{"compound": "ordered Cd0.6Zn0.4S0.2Se0.8", "space_group": "Cm", "system": "neutral selenium interstitial, 30-atom cell", "method": "DFT-r2SCAN", "maximum host-atom displacement Δr_max [angstrom]": 1.033}